* antipolar Pbca phase of ZrO2 with 6.25% Ge substitution on the cation sublattice, epitaxially strained to the (001) plane of the polar phase at -1% biaxial strain, in its own lowest-energy orientation, single Zr30Ge2O64 SQS: r2SCAN+rVV10 volume per cation site 33.20 Å^3, (σxx + σyy)/2 with z along the plane normal, tensile positive -0.8 GPa
* rock salt-type GaN:Sc (4.17% of cations), 0 GPa, Ga46Sc2N48 quasirandom supercell, single configuration: r2SCAN+rVV10 volume per cation site 18.83 Å^3
* antipolar orthorhombic (Pbca) Hf0.5Zr0.5O2 with Y on 12.5% of the cation sites and Ta on 12.5% of the cation sites, stress-free, one quasi-random Hf12Zr12Y4Ta4O64 cell: r2SCAN+rVV10 volume per cation site 33.55 Å^3
* polar Pca2₁ phase of Hf0.5Zr0.5O2 with 18.8 cat.% Y and compensating vacancies on 4.69% of O sites, 0 GPa, Hf13Zr13Y6O61 quasirandom supercell, single configuration: r2SCAN+rVV10 (remark: the polar phase is strongly distorted; a more distorted form of the stress-free polar phase is lower) volume per cation site 34.41 Å^3, mean polar displacement of the anions from their fluorite sites 0.205 Å
* polar orthorhombic (Pca21) Hf0.5Zr0.5O2 with Sn on 6.25% of the cation sites and uncompensated vacancies on 3.12% of the O sites, stress-free, one quasi-random Hf15Zr15Sn2O62 cell, uniform polarization reversal through the tetragonal structure: r2SCAN+rVV10 (remark: the tetragonal structure is distorted) V‡ per cation site 33.80 Å^3, theoretical band gap (at the transition state) 3.00 eV
* Hf0.5Zr0.5O2 (Pca2₁) doped with Ce at 6.25% of the cation sublattice, (111) layer, +2% biaxial strain, one quasi-random Hf15Zr15Ce2O64 structure, lowest polarization-inversion path found with no constraint on the path, 32 formula units: r2SCAN+rVV10 (remark: the saddle is unconfirmed) V‡ per cation site 34.40 Å^3, theoretical band gap (at the transition state) 2.41 eV
* layered hexagonal phase of AlN containing calcium at 12.5% and zirconium at 12.5% of the cation sites, constrained to stay flat, 0 GPa, Al36Ca6Zr6N48 quasirandom supercell, single configuration: r2SCAN+rVV10 volume per cation site 22.23 Å^3, axial ratio c/a 1.274
* P42/nmc Si:HfO2 (12.5% Si on the cation sublattice, dopants filling adjacent (100) cation planes in sequence, indexed in the polar-phase cell), unstrained Hf28Si4O64 supercell: r2SCAN+rVV10 (remark: the tetragonal cell is distorted, and is tetragonal only on average) volume per cation site 32.73 Å^3
* orthorhombic Pca2_1 ZrO2 doped with Sn on 3.12% of the cation sites, with uncompensated vacancies on 3.12% of the O sites, 0 GPa, Zr31SnO62 quasirandom supercell, single configuration: r2SCAN+rVV10 volume per cation site 33.97 Å^3, mean polar displacement of the anions from their fluorite sites 0.279 Å
* tin-doped tetragonal ZrO2 (P42/nmc) with 3.12% of cation sites taken by Sn and 1.56% of O sites empty without charge compensation, 0 GPa, Zr31SnO63 quasirandom supercell, single configuration: r2SCAN+rVV10 volume per cation site 33.64 Å^3
* rock salt AlN with Yb on 25% of the cation sites, stress-free, one quasi-random Al36Yb12N48 cell: r2SCAN+rVV10 volume per cation site 19.55 Å^3
* antipolar orthorhombic (Pbca) HfO2, clamped to the polar phase's (101) plane at -2% biaxial strain, in its own lowest orientation: r2SCAN+rVV10 volume per cation site 32.24 Å^3, (σxx + σyy)/2 with z along the plane normal, tensile positive -7.5 GPa
* Zn and Zr co-doped wurtzite AlN (8.33% and 8.33% of cation sites, respectively), (0001) film, in-plane biaxial strain -1%, a single quasi-random Al40Zn4Zr4N48 configuration: r2SCAN+rVV10 volume per cation site 21.45 Å^3, axial ratio c/a 1.611, average internal structural parameter u 0.3818, (σxx + σyy)/2 with z along the plane normal, tensile positive -4.3 GPa
* polar orthorhombic (Pca21) HfO2 with Gd on 6.25% of the cation sites and compensating vacancies on 1.56% of the O sites, (001) film at +3% biaxial strain, one quasi-random Hf30Gd2O63 cell: r2SCAN+rVV10 volume per cation site 35.05 Å^3, mean polar displacement of the anions from their fluorite sites 0.231 Å, (σxx + σyy)/2 with z along the plane normal, tensile positive 11.0 GPa
* ZrO2 (Pca2₁) doped with Ce at 6.25% of the cation sublattice, (001) layer under equibiaxial strain of -1%, one Zr30Ce2O64 special quasi-random cell, domain-wall-free polarization reversal through the tetragonal phase: r2SCAN+rVV10 V‡ per cation site 33.97 Å^3, theoretical band gap (at the transition state) 2.61 eV
* rocksalt-structured AlN with 4.17% of its cation sites taken by Li and 8.33% by Ti, 0 GPa, Al42Ti4Li2N48 quasirandom supercell, single configuration: r2SCAN+rVV10 volume per cation site 16.75 Å^3